atomic N adsorbed on Ru(0001) precovered with 9.8 NH per nm², 1.02 nm² cell by rev-vdW-DF2 => sum of net atomic Bader charges over the adsorbate -0.82 e, change in surface work function after adsorption 0.14 eV, maximum harmonic vibrational wavenumber of the adsorbate 567 1/cm
SiH3SiHSiH3 adsorbate on a Mo/Si-terminated (110) slab of tetragonal MoSi2 by rev-vdW-DF2 (remark: an adsorbate has partly split; some starts fell apart, so it may be short-lived) => sum of net atomic Bader charges over the adsorbate -0.58 e, ΔΦ upon adsorption (1 adsorbate per 1.25 nm²) 0.13 eV, maximum harmonic vibrational wavenumber of the adsorbate 2122 1/cm
SiH3 adsorbed on Si-terminated CoSi2(111) by rev-vdW-DF2 => sum of net atomic Bader charges over the adsorbate 0.03 e, ΔΦ upon adsorption (1 adsorbate per 1.12 nm²) 0.09 eV, maximum harmonic vibrational wavenumber of the adsorbate 2073 1/cm
clean p(2×2) Ge(100) with tilted (buckled) surface dimers and adsorbed WCl5, coverage 0.78 per nm², intact by r²SCAN+rVV10 (remark: the gap nearly closes, so it's sensitive to the cell and method) => adsorbate charge state from Bader charge analysis (net charge, electron gain negative) -0.71 e, adsorption-induced vacuum level shift 0.51 eV, absolute Hirshfeld spin moment of the adsorbate 1.33 Bohr magnetons
NH3 on the Ti-ended clean TiN(111) slab, coverage 1.08 per nm², intact by r²SCAN+rVV10 (remark: the slab's magnetism is unchecked; the slab's magnetism is probably much exaggerated) => adsorbate charge state from Bader charge analysis (net charge, electron gain negative) -0.02 e, Φ(with adsorbate) − Φ(without adsorbate) -0.76 eV, absolute Hirshfeld spin moment of the adsorbate 0.14 Bohr magnetons
atomic F adsorbed on Mo(110) precovered with 8.0 N per nm², 1.12 nm² cell by rev-vdW-DF2 => sum of net atomic Bader charges over the adsorbate -0.66 e, change in surface work function after adsorption 0.16 eV, maximum harmonic vibrational wavenumber of the adsorbate 412 1/cm
BF3 adsorption on the bare alpha-quartz SiO2(0001) slab capped by siloxane bridges, coverage 0.70 per nm², intact by r²SCAN+rVV10 => adsorbate charge state from Bader charge analysis (net charge, electron gain negative) -0.02 e, adsorption-induced vacuum level shift 0.10 eV
iPrOH adsorbed on bare cubic TaN(100), distorted, coverage 0.65 per nm², intact by r²SCAN+rVV10 (remark: the thin slab distorts; the surface is metastable, as it has a lower form) => adsorbate charge state from Bader charge analysis (net charge, electron gain negative) -0.02 e, Φ(with adsorbate) − Φ(without adsorbate) -0.54 eV
CH3C(O)CHC(CH2)O adsorbed on the Rh(111) surface precovered with 15.9 × 10^14 Si atoms/cm², 1.57 nm² cell by rev-vdW-DF2 => sum of net atomic Bader charges over the adsorbate -2.64 e, change in surface work function after adsorption -0.48 eV, maximum harmonic vibrational wavenumber of the adsorbate 3168 1/cm
HF adsorbed on hydroxylated β-Ga2O3(010), with 5.8 terminal OH and 5.8 bridging OH per nm², coverage 0.73 per nm², intact by r²SCAN+rVV10 (remark: at best metastable, as a reacted form is lower in r2SCAN+rVV10) => adsorbate charge state from Bader charge analysis (net charge, electron gain negative) -0.08 e, adsorption-induced vacuum level shift 0.25 eV
SiCl2I* on mixed Ru/Si-terminated RuSi(110) (CsCl structure) by rev-vdW-DF2 => sum of net atomic Bader charges over the adsorbate -0.04 e, ΔΦ upon adsorption (1 adsorbate per 0.97 nm²) 0.21 eV, maximum harmonic vibrational wavenumber of the adsorbate 499 1/cm
Ir(MeCp)(chd) adsorbed on Ir(111) precovered with 3.7 NH per nm², 1.61 nm² cell, chd: 1,3-cyclohexadiene by rev-vdW-DF2 (remark: the search may have missed a lower arrangement of the layer) => sum of net atomic Bader charges over the adsorbate 0.00 e, change in surface work function after adsorption -0.27 eV, maximum harmonic vibrational wavenumber of the adsorbate 3150 1/cm
CCCHCHCC on the mixed aluminum/iridium-terminated IrAl (110) surface by rev-vdW-DF2 => sum of net atomic Bader charges over the adsorbate -2.12 e, ΔΦ upon adsorption (1 adsorbate per 1.02 nm²) -0.72 eV, maximum harmonic vibrational wavenumber of the adsorbate 3084 1/cm
thiophene adsorbed on hydroxylated anatase TiO2(001), with 4.7 terminal OH per nm², coverage 0.78 per nm², intact by r²SCAN+rVV10 (remark: the real surface's reconstruction is left out) => adsorbate charge state from Bader charge analysis (net charge, electron gain negative) 0.05 e, adsorption-induced vacuum level shift -0.15 eV
C2H4 on an amorphous HfO2 film surface with [OH] = 6.7 nm⁻², coverage 0.84 per nm², intact by r²SCAN+rVV10 (remark: one small patch, and a learned potential made the glass) => adsorbate charge state from Bader charge analysis (net charge, electron gain negative) 0.02 e, adsorption-induced vacuum level shift -0.09 eV
GaMe3 adsorbed on bare Si(100), with buckled dimers (p(2×2)), coverage 0.85 per nm², intact by r²SCAN+rVV10 (remark: at best metastable, as a reacted form is lower in r2SCAN+rVV10) => adsorbate charge state from Bader charge analysis (net charge, electron gain negative) -0.19 e, adsorption-induced vacuum level shift 0.35 eV